DFT results

an optimally tuned hybrid with spin-orbit coupling gives NaMgAs (space group R-3m) a calculated band gap of 2.1 eV.